{"formula": "InCu(100)", "sg": "I4/m", "case": "film 9.4 angstroms in thickness", "xc": "r2SCAN+SOC", "remark": "doubtful: it includes the strain energy of another functional's geometry", "surface energy σ [J/m2]": 0.9}
{"formula": "Cu2NiTi(010)", "sg": "P21/m", "case": "film 5.6 angstroms in thickness", "xc": "DFT (LDA)", "remark": "doubtful: it includes the strain energy of another functional's geometry", "surface energy σ [J/m2]": 2.2}
{"formula": "InSc3Mg(001)", "sg": "Cmcm", "case": "film 4.6 angstroms in thickness", "xc": "DFT (r2SCAN)", "surface energy σ [J/m2]": 1.2}
{"formula": "silver nickel oxide(100)", "sg": "C2/m", "case": "film 15.6 angstroms in thickness", "xc": "DFT (r2SCAN)", "remark": "doubtful: the cells may be in different spin or electronic states, so their differences needn't come from the stated change", "surface energy σ [J/m2]": -0.2}
{"formula": "Zn2Ca3Sr4(010)", "sg": "C2/m", "case": "film 4.2 angstroms in thickness", "xc": "SevenNet-l3i5 (machine-learned potential)", "surface energy σ [J/m2]": 0.3}
{"formula": "Pt3Hf2(001)", "sg": "I4/mmm", "case": "film 7.3 angstroms in thickness", "xc": "DFT (r2SCAN)", "surface energy σ [J/m2]": 2.1}
{"formula": "Y2ScGa6", "sg": "P6/mmm", "case": "(10-10) surface, 6.3 Å film", "xc": "DFT (r2SCAN)", "remark": "doubtful: it includes the strain energy of another functional's geometry", "surface energy σ [J/m2]": 1.2}
{"formula": "MgHfAs2", "sg": "R-3m", "case": "(11-20) surface, 7.6 Å film", "xc": "r2SCAN+D3(BJ)", "surface energy σ [J/m2]": 1.3}
{"formula": "Mg2AuGaSe4", "sg": "I-42m", "case": "(100) surface, 8.9 Å film", "xc": "DFT (PBEsol)", "surface energy σ [J/m2]": 0.6}
{"formula": "Ag3SiTe4", "sg": "Pmn21", "case": "(010) surface, 7.6 Å film", "xc": "hybrid DFT (HSE06)", "remark": "doubtful: it includes the strain energy of another functional's geometry", "surface energy σ [J/m2]": 0.1}
{"formula": "RhPt8Al2", "sg": "C2/m", "case": "(001) surface, 5.9 Å film", "xc": "r2SCAN+SOC", "remark": "doubtful: it includes the strain energy of another functional's geometry", "surface energy σ [J/m2]": 1.8}
{"formula": "Cu2CdSiS2Te2", "sg": "Fmm2", "case": "(110) surface, 5.8 Å film", "xc": "DFT (PBEsol)", "surface energy σ [J/m2]": 0.3}
{"formula": "In5As2Sb3(010)", "sg": "Cm", "case": "film 6.7 angstroms in thickness", "xc": "DFT (PBEsol)", "surface energy σ [J/m2]": 0.5}
{"formula": "Hf3PtCu2Zn3", "sg": "P-62m", "case": "(10-10) surface, 11.8 Å film", "xc": "r2SCAN+SOC", "remark": "doubtful: it includes the strain energy of another functional's geometry", "surface energy σ [J/m2]": 2.2}
{"formula": "PtNbGe(11-20)", "sg": "P-6m2", "case": "film 12.9 angstroms in thickness", "xc": "hybrid DFT (HSE06)", "remark": "doubtful: it includes the strain energy of another functional's geometry", "surface energy σ [J/m2]": 1.7}
{"formula": "Sn4CuAuNi2(10-10)", "sg": "P-3m1", "case": "film 3.5 angstroms in thickness", "xc": "AM05", "remark": "doubtful: it includes the strain energy of another functional's geometry", "surface energy σ [J/m2]": 1.1}